monoclinic Bi2SeTe2 [No. 8] by r²SCAN (remark: doubtful: it includes the strain energy of another functional's geometry) → E_form -0.23 eV/atom; vs observed: Bi2SeTe2 (R-3m): formation enthalpy -112 kJ/mol
trigonal AsIn6P5 [No. 156] by GFN1-xTB (tight binding) → C44 18.09 GPa, Poisson's ratio (Hill) 0.342, Vickers hardness predicted by an empirical model 3.482 GPa, longitudinal wave speed c_L in a polycrystal 4.503 km/s, transverse acoustic velocity v_T in polycrystalline form 2.208 km/s, elastic-constant Debye temperature T_D 246.5 K